Computed values

Hf27N26 (Fm-3m) by r2SCAN meta-GGA → net magnetic moment 0.00 μB/atom